PbI₂ [Cmmm, No. 65] by PBE -> theoretical density 5.28 g/cc, decomposition energy ΔE_d (compound minus competing phases) 84 meV atom⁻¹, E_coh per atom 2.45 eV per atom; vs expt.: PbI2 (P-3m1): density 6.16 g/cm³ (specific gravity), cohesive energy 2.02 eV per atom (heats of formation)
CoPd₂ [Immm, No. 71], transition: Curie by r²SCAN linear response, Monte Carlo -> T_C from linear-response J_ij 883 K
MnCoSi2 [Pmn21] by PBE -> volume 12.0 Å^3/atom
CaAgN [Fddd, No. 70] by r²SCAN+rVV10 -> volume 16.3 Å^3/atom
K5AuO2I2 [Pbam] by PBE -> magnetic moment 0.00 μB/atom
CoH₃TeO₆ [P6₃, No. 173] by r²SCAN+rVV10 -> theoretical density 4.66 g/cc, decomposition energy ΔE_d (compound minus competing phases) 43 meV atom⁻¹, E_coh per atom 3.98 eV per atom
AuBF₄ [Cmcm, No. 63] by r²SCAN -> magnetic moment 0.00 μB/atom
double perovskite Sr₂InOsO₆ by a test of r²SCAN's magnetic order (no splitting calculated) -> average altermagnetic spin splitting (HSE06) 0.000 eV